Simulation summary

Q: What does PET-MAD-S 1.6 (machine-learned potential) give for Hf2Zr2N3 (R3m) (-1.6% uniaxial strain along [0001])?
A: The energy relative to the unstrained cell is 3.308 meV/atom and the uniaxial stress, positive in tension is -4.814 GPa.

Q: What does DFT-PBEsol give for Sn4CaSe5 (R-3m) (+2.4% [0001]/[11-20] shear strain)?
A: The energy relative to the unstrained cell is 2.301 meV/atom and the shear stress is 1.161 GPa.

Q: What does DFT-r2SCAN give for Pb5SnSe6 (P-3m1) (+3% biaxial strain in the (11-20) plane)?
A: The energy relative to the unstrained cell is 14.92 meV/atom and the mean in-plane stress, positive in tension is 2.641 GPa.

Q: What does DFT-r2SCAN give for Ga3Ta5 (I4/mcm) ((110) biaxial strain, ε = +1.6%) (remark: doubtful)?
A: The energy relative to the unstrained cell is 9.628 meV/atom.